DFT results

At the ωB97M-V/SMD//B3LYP-D4 level, the aqueous cleavage of the B-N bond of B(OH)2-NHBH2 (a cluster model of boron nitride) by HF with H3O⁺ (3 extra explicit H2O, [preassociated etchant] = 1 M, associative mechanism) (remark: this method missed its lab check) shows a gas-phase electronic part of the Gibbs energy barrier at 25 °C of -16.5 kJ/mol, a continuum solvation part of the Gibbs energy barrier at 25 °C of 16.7 kJ/mol, a zero-point part of the Gibbs energy barrier at 25 °C of 7.5 kJ/mol, a thermal enthalpy part of the Gibbs energy barrier at 25 °C of -0.2 kJ/mol and an entropic (-TΔS) part of the Gibbs energy barrier at 25 °C of 52.1 kJ/mol. According to ωB97M-V/SMD//B3LYP-D4, aqueous Si-N bond rupture in the Si(OSiH₃)(NH₂)₂-NHSiH₃ cluster model of Si oxynitride with OH⁻ as the etching species (microsolvated by 3 extra waters, 1 mol/L etchant, associative route) (remark: this method missed its lab check; ωB97M-V's Si-N barriers are far below those from measured etch rates) has a gas-phase electronic part of the Gibbs energy barrier at 25 °C of -71.4 kJ/mol, a continuum solvation part of the Gibbs energy barrier at 25 °C of 58.8 kJ/mol, a zero-point part of the Gibbs energy barrier at 25 °C of 10.2 kJ/mol, a thermal enthalpy part of the Gibbs energy barrier at 25 °C of -2.7 kJ/mol and an entropic (-TΔS) part of the Gibbs energy barrier at 25 °C of 60.4 kJ/mol. According to ωB97M-V/SMD//B3LYP-D4, HF attack on cluster-modeled low-k organosilicate (Si(OH)F₂-CH₃) in water with Si-C bond rupture (microsolvated by 3 extra waters, 1 mol/L etchant, associative route) (remark: this method missed its lab check) has a gas-phase electronic part of the Gibbs energy barrier at 25 °C of 138.9 kJ/mol, a continuum solvation part of the Gibbs energy barrier at 25 °C of -45.1 kJ/mol, a zero-point part of the Gibbs energy barrier at 25 °C of 2.1 kJ/mol, a thermal enthalpy part of the Gibbs energy barrier at 25 °C of -1.0 kJ/mol and an entropic (-TΔS) part of the Gibbs energy barrier at 25 °C of 52.2 kJ/mol. At the ωB97M-V/SMD//B3LYP-D4 level, aqueous Si-N acid hydrolysis of Si(NH₂)(OH)₂-NHSiH₃ (SiN cluster model) with H₃O⁺ (microsolvated by 3 extra waters, 1 mol/L etchant, associative route) (remark: this method missed its lab check; ωB97M-V's Si-N barriers are far below those from measured etch rates) shows a gas-phase electronic part of the Gibbs energy barrier at 25 °C of 28.7 kJ/mol, a continuum solvation part of the Gibbs energy barrier at 25 °C of -18.1 kJ/mol, a zero-point part of the Gibbs energy barrier at 25 °C of 0.1 kJ/mol, a thermal enthalpy part of the Gibbs energy barrier at 25 °C of -6.2 kJ/mol and an entropic (-TΔS) part of the Gibbs energy barrier at 25 °C of 14.6 kJ/mol. At the ωB97M-V/SMD//B3LYP-D4 level, H₂SO₄-assisted hydrolysis of the Si–N bond in the silicon nitride cluster model SiF₃-N(SiH₃)₂ in aqueous solution (3 extra explicit H2O, [preassociated etchant] = 1 M, associative mechanism) (remark: this method missed its lab check; ωB97M-V's Si-N barriers are far below those from measured etch rates) shows a gas-phase electronic part of the Gibbs energy barrier at 25 °C of 12.7 kJ/mol, a continuum solvation part of the Gibbs energy barrier at 25 °C of -26.6 kJ/mol, a zero-point part of the Gibbs energy barrier at 25 °C of 0.3 kJ/mol, a thermal enthalpy part of the Gibbs energy barrier at 25 °C of -2.3 kJ/mol and an entropic (-TΔS) part of the Gibbs energy barrier at 25 °C of 63.4 kJ/mol. At the ωB97M-V/SMD//B3LYP-D4 level, Ge–Ge bond scission in the Ge model cluster GeH(GeH₃)F–GeH₃ by F⁻(aq) (microsolvated by 3 extra waters, 1 mol/L etchant, associative route) (remark: this method missed its lab check; ωB97M-V's barriers for Ge and SiGe are far above those from measured etch rates) shows a gas-phase electronic part of the Gibbs energy barrier at 25 °C of -18.9 kJ/mol, a continuum solvation part of the Gibbs energy barrier at 25 °C of 86.3 kJ/mol, a zero-point part of the Gibbs energy barrier at 25 °C of -2.7 kJ/mol, a thermal enthalpy part of the Gibbs energy barrier at 25 °C of -3.8 kJ/mol and an entropic (-TΔS) part of the Gibbs energy barrier at 25 °C of 64.8 kJ/mol. According to ωB97M-V/SMD//B3LYP-D4, the aqueous cleavage of the Ge-Ge bond of GeH(GeH3)(SiH3)-GeH3 (a cluster model of SiGe) by F⁻ (3 further explicit waters, etchant at 1 mol/L, direct path with no adduct) (remark: this method missed its lab check; ωB97M-V's barriers for Ge and SiGe are far above those from measured etch rates) has a gas-phase electronic part of the Gibbs energy barrier at 25 °C of 44.0 kJ/mol, a continuum solvation part of the Gibbs energy barrier at 25 °C of 72.4 kJ/mol, a zero-point part of the Gibbs energy barrier at 25 °C of -8.7 kJ/mol, a thermal enthalpy part of the Gibbs energy barrier at 25 °C of 0.1 kJ/mol and an entropic (-TΔS) part of the Gibbs energy barrier at 25 °C of 55.6 kJ/mol. According to ωB97M-V/SMD//B3LYP-D4, the aqueous cleavage of the Si-O bond of Si(OH)3-OAl(OH)2(H2O) (a cluster model of a silicate of Al) by HF2⁻ (3 further explicit waters, etchant at 1 mol/L, associative path) (remark: this method missed its lab check; the metal has fewer neighbors than in many solids, so may react far more easily than its film; the metal may hold too few waters; forms with a further bridge, which can be much lower, were left out) has a gas-phase electronic part of the Gibbs energy barrier at 25 °C of 88.5 kJ/mol, a continuum solvation part of the Gibbs energy barrier at 25 °C of -28.3 kJ/mol, a zero-point part of the Gibbs energy barrier at 25 °C of -10.6 kJ/mol, a thermal enthalpy part of the Gibbs energy barrier at 25 °C of -2.7 kJ/mol and an entropic (-TΔS) part of the Gibbs energy barrier at 25 °C of 5.8 kJ/mol. At the ωB97M-V/SMD//B3LYP-D4 level, the oxidation of Ge(SiH₃)F₂–SiH₃ (SiGe model cluster) at the Ge–Si bond by CH3COOOH(aq) (3 additional explicit water molecules, 1 M etchant, stepwise oxidation) (remark: this method missed its lab check; ωB97M-V's barriers for Ge and SiGe are far above those from measured etch rates) shows a gas-phase electronic part of the Gibbs energy barrier at 25 °C of -11.0 kJ/mol, a continuum solvation part of the Gibbs energy barrier at 25 °C of 16.0 kJ/mol, a zero-point part of the Gibbs energy barrier at 25 °C of 4.0 kJ/mol, a thermal enthalpy part of the Gibbs energy barrier at 25 °C of -1.7 kJ/mol and an entropic (-TΔS) part of the Gibbs energy barrier at 25 °C of 56.0 kJ/mol. At the ωB97M-V/SMD//B3LYP-D4 level, the cleavage of the Ge-H bond in GeH(GeH₃)₂-H (Ge cluster model) by aqueous H₂F₃⁻ (3 extra explicit H2O, [etchant] = 1 M, direct route, no adduct) (remark: this method missed its lab check; ωB97M-V's barriers for Ge and SiGe are far above those from measured etch rates) shows a gas-phase electronic part of the Gibbs energy barrier at 25 °C of 53.6 kJ/mol, a continuum solvation part of the Gibbs energy barrier at 25 °C of 25.5 kJ/mol, a zero-point part of the Gibbs energy barrier at 25 °C of 1.0 kJ/mol, a thermal enthalpy part of the Gibbs energy barrier at 25 °C of 2.2 kJ/mol and an entropic (-TΔS) part of the Gibbs energy barrier at 25 °C of 52.3 kJ/mol. At the ωB97M-V/SMD//B3LYP-D4 level, the Si–Si cleavage step in silicon wet etching by aqueous OH⁻ with N(CH₃)₄⁺ (cluster model Si(SiH₃)(OH)₂-SiH₃) (3 extra explicit H2O, [preassociated etchant] = 1 M, associative mechanism) (remark: this method missed its lab check) shows a gas-phase electronic part of the Gibbs energy barrier at 25 °C of 46.8 kJ/mol, a continuum solvation part of the Gibbs energy barrier at 25 °C of -8.5 kJ/mol, a zero-point part of the Gibbs energy barrier at 25 °C of 3.5 kJ/mol, a thermal enthalpy part of the Gibbs energy barrier at 25 °C of -7.3 kJ/mol and an entropic (-TΔS) part of the Gibbs energy barrier at 25 °C of 18.2 kJ/mol. At the ωB97M-V/SMD//B3LYP-D4 level, the aqueous cleavage of the Si-O bond of Si(CH3)2(CH2OC(O)(C(CH3)(=CH2)))-OCH2CH3 by OH⁻ (microsolvated by 3 extra waters, 1 mol/L etchant, associative route) (remark: this method missed its lab check) shows a gas-phase electronic part of the Gibbs energy barrier at 25 °C of -64.3 kJ/mol, a continuum solvation part of the Gibbs energy barrier at 25 °C of 49.0 kJ/mol, a zero-point part of the Gibbs energy barrier at 25 °C of 11.8 kJ/mol, a thermal enthalpy part of the Gibbs energy barrier at 25 °C of -2.7 kJ/mol and an entropic (-TΔS) part of the Gibbs energy barrier at 25 °C of 61.7 kJ/mol. According to ωB97M-V/SMD//B3LYP-D4, the cleavage of the Si–O bond by HF in water for the SiF₃-OSi(OH)₂F cluster model of SiO₂ (microsolvated by 3 extra waters, 1 mol/L etchant, associative route) (remark: this method missed its lab check) has a gas-phase electronic part of the Gibbs energy barrier at 25 °C of 29.9 kJ/mol, a continuum solvation part of the Gibbs energy barrier at 25 °C of -70.4 kJ/mol, a zero-point part of the Gibbs energy barrier at 25 °C of 6.1 kJ/mol, a thermal enthalpy part of the Gibbs energy barrier at 25 °C of -2.2 kJ/mol and an entropic (-TΔS) part of the Gibbs energy barrier at 25 °C of 58.0 kJ/mol. According to ωB97M-V/SMD//B3LYP-D4, acid hydrolysis of the Si–O bond in the SiO₂ cluster model Si(OH)F₂-OSi(OH)₃ by aqueous H₃O⁺ (microsolvated by 3 extra waters, 1 mol/L etchant, associative route) (remark: this method missed its lab check; probably too high, as the hydronium must stay beside the bond) has a gas-phase electronic part of the Gibbs energy barrier at 25 °C of 5.7 kJ/mol, a continuum solvation part of the Gibbs energy barrier at 25 °C of 7.4 kJ/mol, a zero-point part of the Gibbs energy barrier at 25 °C of 1.6 kJ/mol, a thermal enthalpy part of the Gibbs energy barrier at 25 °C of -4.4 kJ/mol and an entropic (-TΔS) part of the Gibbs energy barrier at 25 °C of 64.1 kJ/mol. According to ωB97M-V/SMD//B3LYP-D4, the aqueous cleavage of the Si-Si bond of Si(BH3⁻)(SiH3)(OH)-SiH3 (a cluster model of silicon with boron) by HF (3 extra explicit H2O, [etchant] = 1 M, direct route, no adduct) (remark: this method missed its lab check) has a gas-phase electronic part of the Gibbs energy barrier at 25 °C of 40.5 kJ/mol, a continuum solvation part of the Gibbs energy barrier at 25 °C of -5.0 kJ/mol, a zero-point part of the Gibbs energy barrier at 25 °C of 8.1 kJ/mol, a thermal enthalpy part of the Gibbs energy barrier at 25 °C of -2.0 kJ/mol and an entropic (-TΔS) part of the Gibbs energy barrier at 25 °C of 55.6 kJ/mol. According to ωB97M-V/SMD//B3LYP-D4, the aqueous cleavage of the Ge-Te bond of GeH2(OH)-TeGeH3 (a cluster model of GeTe) by acid hydrolysis with H3O⁺ (3 further explicit waters, etchant at 1 mol/L, direct path with no adduct) (remark: this method missed its lab check; probably too high, as the hydronium must stay beside the bond) has a gas-phase electronic part of the Gibbs energy barrier at 25 °C of 12.5 kJ/mol, a continuum solvation part of the Gibbs energy barrier at 25 °C of 36.4 kJ/mol, a zero-point part of the Gibbs energy barrier at 25 °C of -2.4 kJ/mol, a thermal enthalpy part of the Gibbs energy barrier at 25 °C of -4.0 kJ/mol and an entropic (-TΔS) part of the Gibbs energy barrier at 25 °C of 63.9 kJ/mol. At the ωB97M-V/SMD//B3LYP-D4 level, Y-O bond breaking by aqueous H₂O₂ in the Y(OH)₂(H₂O)-OSi(OH)₃ cluster model of Y silicate without splitting the etchant's O-O bond (with 3 extra explicit water molecules and 1 M etchant, route where the new group first attaches to the metal) (remark: this method missed its lab check; the metal has fewer neighbors than in many solids, so may react far more easily than its film; the metal may hold too few waters; ωB97M-V's barriers on metals are below measured ones; forms with a further bridge, which can be much lower, were left out) shows a gas-phase electronic part of the Gibbs energy barrier at 25 °C of -34.2 kJ/mol, a continuum solvation part of the Gibbs energy barrier at 25 °C of 80.5 kJ/mol, a zero-point part of the Gibbs energy barrier at 25 °C of -1.8 kJ/mol, a thermal enthalpy part of the Gibbs energy barrier at 25 °C of -5.3 kJ/mol and an entropic (-TΔS) part of the Gibbs energy barrier at 25 °C of 13.2 kJ/mol. According to ωB97M-V/SMD//B3LYP-D4, Ge–O bond cleavage in Ge(OH)₃-OGe(OH)₃ (a cluster model of GeO₂) by H₂O₂ in aqueous solution with the reagent's O–O bond left intact (microsolvated by 3 extra waters, 1 mol/L etchant, associative route) (remark: this method missed its lab check) has a gas-phase electronic part of the Gibbs energy barrier at 25 °C of -94.2 kJ/mol, a continuum solvation part of the Gibbs energy barrier at 25 °C of 62.1 kJ/mol, a zero-point part of the Gibbs energy barrier at 25 °C of 14.6 kJ/mol, a thermal enthalpy part of the Gibbs energy barrier at 25 °C of -7.3 kJ/mol and an entropic (-TΔS) part of the Gibbs energy barrier at 25 °C of 72.0 kJ/mol. At the ωB97M-V/SMD//B3LYP-D4 level, the wet-etch step in which HF and H₃O⁺ in water jointly break the Ge-Si bond of the SiGe cluster model GeH₂(SiH₃)-SiH₃ (direct reaction with 1 M pre-associated etchant without forming an adduct, 3 extra explicit solvent waters) (remark: this method missed its lab check; ωB97M-V's barriers for Ge and SiGe are far above those from measured etch rates) shows a gas-phase electronic part of the Gibbs energy barrier at 25 °C of 239.3 kJ/mol, a continuum solvation part of the Gibbs energy barrier at 25 °C of -61.1 kJ/mol, a zero-point part of the Gibbs energy barrier at 25 °C of 8.7 kJ/mol, a thermal enthalpy part of the Gibbs energy barrier at 25 °C of 0.8 kJ/mol and an entropic (-TΔS) part of the Gibbs energy barrier at 25 °C of 51.4 kJ/mol. At the ωB97M-V/SMD//B3LYP-D4 level, the aqueous cleavage of the Si-N bond of Si(NH2)F2-N(SiH3)2 (a cluster model of silicon nitride) by water (helped by H3PO4) (3 further explicit waters, etchant at 1 mol/L, associative path) (remark: this method missed its lab check; probably overstates the barrier, as another protonated group would leave first; ωB97M-V's Si-N barriers are far below those from measured etch rates) shows a gas-phase electronic part of the Gibbs energy barrier at 25 °C of 132.7 kJ/mol, a continuum solvation part of the Gibbs energy barrier at 25 °C of -51.4 kJ/mol, a zero-point part of the Gibbs energy barrier at 25 °C of -13.6 kJ/mol, a thermal enthalpy part of the Gibbs energy barrier at 25 °C of 0.9 kJ/mol and an entropic (-TΔS) part of the Gibbs energy barrier at 25 °C of -3.7 kJ/mol. At the ωB97M-V/SMD//B3LYP-D4 level, HF attack on cluster-modeled low-k organosilicate (Si(CH₃)₃-CH₃) in water with Si-C bond rupture (3 extra explicit H2O, [etchant] = 1 M, direct route, no adduct) (remark: this method missed its lab check) shows a gas-phase electronic part of the Gibbs energy barrier at 25 °C of 197.9 kJ/mol, a continuum solvation part of the Gibbs energy barrier at 25 °C of -78.4 kJ/mol, a zero-point part of the Gibbs energy barrier at 25 °C of -3.3 kJ/mol, a thermal enthalpy part of the Gibbs energy barrier at 25 °C of 3.4 kJ/mol and an entropic (-TΔS) part of the Gibbs energy barrier at 25 °C of 41.5 kJ/mol. According to ωB97M-V/SMD//B3LYP-D4, the reaction of the SiO₂ model cluster Si(OH)₃-OSi(OH)₃ with OH⁻ and N(CH₃)₄⁺ in water that breaks the Si–O bond (3 extra explicit H2O, [preassociated etchant] = 1 M, associative mechanism) (remark: this method missed its lab check) has a gas-phase electronic part of the Gibbs energy barrier at 25 °C of 50.3 kJ/mol, a continuum solvation part of the Gibbs energy barrier at 25 °C of 10.4 kJ/mol, a zero-point part of the Gibbs energy barrier at 25 °C of -8.8 kJ/mol, a thermal enthalpy part of the Gibbs energy barrier at 25 °C of -6.3 kJ/mol and an entropic (-TΔS) part of the Gibbs energy barrier at 25 °C of 12.7 kJ/mol. According to ωB97M-V/SMD//B3LYP-D4, NH₃-mediated Si–O bond hydrolysis in Si(OSiH₃)₂(OH)–OSiH₃ (SiO₂ cluster model) in water (microsolvated by 3 extra waters, 1 mol/L etchant, associative route) (remark: this method missed its lab check) has a gas-phase electronic part of the Gibbs energy barrier at 25 °C of -25.1 kJ/mol, a continuum solvation part of the Gibbs energy barrier at 25 °C of 5.4 kJ/mol, a zero-point part of the Gibbs energy barrier at 25 °C of 15.5 kJ/mol, a thermal enthalpy part of the Gibbs energy barrier at 25 °C of -5.5 kJ/mol and an entropic (-TΔS) part of the Gibbs energy barrier at 25 °C of 68.4 kJ/mol. According to ωB97M-V/SMD//B3LYP-D4, the reaction of the SiO₂ model cluster Si(OH)₂F-OSi(OH)₃ with OH⁻ and N(CH₃)₄⁺ in water that breaks the Si–O bond (3 extra explicit H2O, [preassociated etchant] = 1 M, associative mechanism) (remark: this method missed its lab check) has a gas-phase electronic part of the Gibbs energy barrier at 25 °C of 41.3 kJ/mol, a continuum solvation part of the Gibbs energy barrier at 25 °C of -3.3 kJ/mol, a zero-point part of the Gibbs energy barrier at 25 °C of 2.3 kJ/mol, a thermal enthalpy part of the Gibbs energy barrier at 25 °C of -3.0 kJ/mol and an entropic (-TΔS) part of the Gibbs energy barrier at 25 °C of 5.9 kJ/mol.